When Ti(N(CH3)2)2Cp adsorbed on N/Ti-terminated TiN(100) is calculated with RPBE//rev-vdW-DF2 (remark: the same calculation in rev-vdW-DF2 missed its lab check), the formation energy relative to Ti(s), CH₄(g), NH₃(g) and H₂(g) is 9.93 eV.